DFT results

compound	case	functional	²⁷Al C<sub>Q</sub> [MHz]	atomic spin population (Voronoi partitioning) [electrons]
α-Al<sub>2</sub>O<sub>3</sub>	Si incorporated on the Al sublattice neighboring C incorporated on the Al sublattice, charge +1, spin 1/2, about C3 symmetry, nucleus: Al with 6 O at 1.80 to 2.14 Å, 3.12 Å from the atom with the most spin, mean of 3 alike	PBEsol on HSE06 geometries	6.32	0.009